Task: estimate the PBEsol result for Fe2Co3ZnO8 in Imm2, no. 44.
Answer: mean distance from Co to its 4 nearest neighbours 1.904 Å